Simulation summary

r²SCAN+rVV10 predicts that a surface Si atom (bonded to 3 N, and to F of the adsorbate; 0.2 Å below the adsorbate-free surface's top heavy atom; one of 2 alike) beside reacted XeF2 (split into Xe (on Si) and 2 × F (on Si)) on clean (0001) surface of β-Si3N4 (coverage 0.67 per nm²) (remark: the surface is metastable, as it has a lower form; other products may be lower) has a min. Si-N bond distance of 1.69 Å, a max. Si-N bond distance of 1.78 Å and a r(Si_surf–F_ads) of 1.57 Å.